DFT results

Fe2CoNiGe8 (space group Immm) by GGA-PBEsol → ΔE_mix vs. Cmmm FeCoGe4 and Cmmm FeNiGe4 -2.344 meV per atom, Poisson's ratio (Voigt–Reuss–Hill average) 0.302, polycrystalline longitudinal sound velocity 5.332 km s⁻¹, transverse acoustic velocity vT in polycrystalline form 2.838 km s⁻¹, Debye temperature ΘD from the average sound velocity 371.4 K